Computed values

compound & symmetry & system & theory & result \\
\hline
Er2Ni2In & Cmmm & (110) surface, ending in Er over Ni & r2SCAN & outer atoms move out from slab middle (Er) -0.13 Å \\
MnFeGa & Pnma & (101) surface, ending in Ga over Mn & r2SCAN & outer atoms move out from slab middle (Ga) -0.05 Å \\
orthorhombic ZrSe3(010) slab & No. 63 & outermost layer 2 Se, subsurface Zr & r2SCAN+rVV10 & surface energy 0.15 J/m2 \\
orthorhombic LaPdGa(001) slab & No. 62 & outermost layer Ga, subsurface Pd & r2SCAN & tensile surface stress averaged over directions 0.9 N/m \\
tetragonal YScSb(100) slab & No. 129 & outermost layer YScSb, subsurface YScSb & r2SCAN & surface energy 1.18 J/m2 \\
ScPt2Sn & Fm-3m & (111) surface, ending in half a plane of Sn over Pt & r2SCAN & work function 4.65 eV \\
MoTe0.5Se1.5 & No. 194 & randomly mixed alloy & r2SCAN+rVV10 & volume 22.1 Å³/atom \\
ZnSiSb2 & I-42d & Li on Zn's site, in the growth that favours it most & r2SCAN+rVV10 with HSE06 band edges & formation energy with Fermi level at valence band top (charge 0) 1.08 eV; formation energy with Fermi level at valence band top (charge -1) 1.10 eV \\
wurtzite GaSb & No. 186 & substitutional Sn on the Sb site (Sn_Sb), in the growth that favours it most & r2SCAN+rVV10 with HSE06 band edges & formation energy with Fermi level at valence band top (charge 0) 0.36 eV; formation energy with Fermi level at valence band top (charge -1) 0.38 eV \\
ZnSb2O4 & P42/mbc & Sn on Sb's site & r2SCAN with HSE06 band edges & transition level above valence band (0/-1) 1.50 eV; transition level below conduction band (0/-1) 2.12 eV \\
scheelite-type BaWO4(101) slab & No. 88 & outermost layer Ba, subsurface O & r2SCAN & surface energy 0.56 J/m2 \\
monoclinic Ta2RhS6(20-1) slab & No. 12 & outermost layer S, subsurface 2 S & r2SCAN+rVV10 & surface energy 0.20 J/m2 \\